| compound | space group | case | functional | remark | result |
|---|---|---|---|---|---|
| monoclinic HfO$_{2}$ | - | Co$_\text{Hf}$, spin magnetic moments of 5 and 4 μB in charge states 0 and -1, respectively | DD-r2SCAN | the same atoms are lower as another defect; the host also self-traps holes; from an extrapolated curve; such barriers missed their lab check, and real ones can be far lower | classical capture barrier from the configuration-coordinate curves (hole capture at charge -1) 0.00 eV; Marcus capture barrier (hole capture at charge -1) 0.00 eV |
| alpha-GaN | - | Fe$_\text{Ga}$, spin magnetic moments of 5 and 4 μB in charge states 0 and -1, respectively | r²SCAN | one charge would lose its carrier to a band; this level is far from its measurements; such barriers missed their lab check, and real ones can be far lower | classical capture barrier from the configuration-coordinate curves (electron capture at charge 0) 0.18 eV; Marcus capture barrier (electron capture at charge 0) 0.18 eV; classical capture barrier from the configuration-coordinate curves (hole capture at charge -1) 2.25 eV; Marcus capture barrier (hole capture at charge -1) 2.30 eV |
| zinc-blende SiGe | F-43m | Tc on Si's site, an ordered alloy, net spin 2 μB at charge +1 and 1 μB at charge 0 | DD-r2SCAN | such barriers missed their lab check, and real ones can be far lower | classical capture barrier from the configuration-coordinate curves (electron capture at charge +1) 2.44 eV; classical capture barrier from the configuration-coordinate curves (hole capture at charge 0) 0.00 eV; Marcus capture barrier (hole capture at charge 0) 0.00 eV |
| β-Si$_{3}$N$_{4}$ | - | Cr$_\text{Si}$, spin magnetic moments of 2 and 3 μB in charge states 0 and -1, respectively | HSE | from an extrapolated curve; such barriers missed their lab check, and real ones can be far lower | classical capture barrier from the configuration-coordinate curves (electron capture at charge 0) 1.68 eV; classical capture barrier from the configuration-coordinate curves (hole capture at charge -1) 0.89 eV |
| ordered Hf$_{0.5}$Zr$_{0.5}$O$_{2}$ | Pc | Mg$_\text{Hf}$, spin magnetic moments of 1 and 0 μB in charge states -1 and -2, respectively | HISS | one charge is never the lowest (negative U); such barriers missed their lab check, and real ones can be far lower | classical capture barrier from the configuration-coordinate curves (electron capture at charge -1) 2.01 eV; Marcus capture barrier (electron capture at charge -1) 1.74 eV |
| diamond cubic Si | Fd-3m | Al$_\text{i}$, spin magnetic moments of 1 and 0 μB in charge states +2 and +1, respectively | r²SCAN | one charge would lose its carrier to a band; such barriers missed their lab check, and real ones can be far lower | classical capture barrier from the configuration-coordinate curves (hole capture at charge +1) 0.03 eV; Marcus capture barrier (hole capture at charge +1) 0.03 eV |
| α-quartz SiO$_{2}$ | P3$_{2}$21 | (H$_\text{i}$–O$_\text{i}$) defect complex, spin magnetic moments of 1 and 0 μB in charge states 0 and -1, respectively, metastable in charge state -1 | HISS | such barriers missed their lab check, and real ones can be far lower | classical capture barrier from the configuration-coordinate curves (electron capture at charge 0) 1.10 eV; Marcus capture barrier (electron capture at charge 0) 0.81 eV; Marcus capture barrier (hole capture at charge -1) 0.13 eV |
| InGaZnO$_{4}$ | P2/m | O$_\text{i}$, ordered cation arrangement, net magnetization 1 μB (q = -1), 0 μB (q = -2) | r²SCAN | one charge is never the lowest (negative U); such barriers missed their lab check, and real ones can be far lower | classical capture barrier from the configuration-coordinate curves (electron capture at charge -1) 0.18 eV; Marcus capture barrier (electron capture at charge -1) 0.13 eV; Marcus capture barrier (hole capture at charge -2) 0.01 eV |
| diamond-cubic Ge | Fd-3m | Nb on Ge's site, net spin 1 μB at charge 0 and 2 μB at charge -1 | HISS | from an extrapolated curve; such barriers missed their lab check, and real ones can be far lower | classical capture barrier from the configuration-coordinate curves (hole capture at charge -1) 0.43 eV |
| 4H-SiC | - | Co$_\text{Si}$, at a hexagonal (h) Si lattice site, total spin moment 3 μB in the 0 charge state and 4 μB in the -1 charge state, a metastable rather than ground state in the 0 charge state | HSE | the spin is unsure; from an extrapolated curve; such barriers missed their lab check, and real ones can be far lower | classical capture barrier from the configuration-coordinate curves (hole capture at charge -1) 0.39 eV |
| bixbyite In$_{2}$O$_{3}$ | Ia-3 | Mo$_\text{In}$, on In bonded to 6 O at 2.19 Å on average, magnetization 0 μB per cell at charge +3 and 1 μB per cell at charge +2 | DD-r2SCAN | from an extrapolated curve; such barriers missed their lab check, and real ones can be far lower | classical capture barrier from the configuration-coordinate curves (electron capture at charge +3) 0.11 eV |
| monoclinic ZrO2 | P21/c | Mo on Zr's site, net spin 0 μB at charge +2 and 1 μB at charge +1 | HISS | such barriers missed their lab check, and real ones can be far lower | classical capture barrier from the configuration-coordinate curves (electron capture at charge +2) 1.66 eV; Marcus capture barrier (electron capture at charge +2) 1.88 eV |
| A-type La$_{2}$O$_{3}$ | - | V$_\text{La}$, spin magnetic moments of 1 and 0 μB in charge states -2 and -3, respectively | HSE | one charge is never the lowest (negative U); the host also self-traps holes; from an extrapolated curve; such barriers missed their lab check, and real ones can be far lower | classical capture barrier from the configuration-coordinate curves (hole capture at charge -3) 0.01 eV; Marcus capture barrier (hole capture at charge -3) 0.03 eV |
| β-Ga$_{2}$O$_{3}$ | - | C$_\text{O}$, 3-coordinate O site, mean O–Ga bond length 1.91 Å, spin-only moments 1 μB (charge +3) and 0 μB (charge +2), charge +3 in a higher-lying local minimum | HISS | it has rearranged away from the named sites; one charge is never the lowest (negative U); the host also self-traps holes; such barriers missed their lab check, and real ones can be far lower | classical capture barrier from the configuration-coordinate curves (hole capture at charge +2) 0.14 eV; Marcus capture barrier (hole capture at charge +2) 0.08 eV |
| sapphire (Al$_{2}$O$_{3}$) | - | Ir$_\text{Al}$, spin magnetic moments of 1 and 0 μB in charge states +1 and 0, respectively | r²SCAN | such barriers missed their lab check, and real ones can be far lower | classical capture barrier from the configuration-coordinate curves (hole capture at charge 0) 0.19 eV; Marcus capture barrier (hole capture at charge 0) 0.18 eV |